First-principles data

| formula | space group | method | remark | enthalpy of mixing ΔH$_{mix}$ from the C2/m end members Mo$_4$WAl and Nb$_4$WAl [meV per atom] |
|---|---|---|---|---|
| NbMo3WAl | Cm | LDA | doubtful: it includes the strain energy of another functional's geometry | -6.020 |